Simulation summary

amorphous SiO2 film surface with an areal OH density of 4.1/nm², tricarbonyl(2,3-dimethylbutadiene)ruthenium adsorbed on a full inhibitor layer of bis(dimethylamino)dimethylsilane (bound by SiMe2(NMe2)2 + H* → SiC4H12N* + C2H7N; 2.1 per nm²), less one molecule per cell,, lateral cell area: 1.45 nm² | transition-state theory on ωB97M-V//r2SCAN+rVV10 (remark: not checked against measurements; one patch of a glass that a learned potential made; the reference layer relaxed to a lower form; the slab has a lower form; with estimated vibrations) | lg(k_des/s⁻¹), molecular desorption, T = 150 °C: 10.7 | lg(k_des/s⁻¹), molecular desorption, T = 250 °C: 12.2